DFT results

- Ag, slab cut parallel to the (001) plane, roughly 12 Å in thickness, outermost Ag sites occupied by Cu: r2SCAN meta-GGA E_vac − EF 4.27 eV
- TiAl2, slab cut parallel to the (010) plane, roughly 12 Å in thickness, outermost Al sites occupied by Ir: r2SCAN meta-GGA E_vac − EF 4.17 eV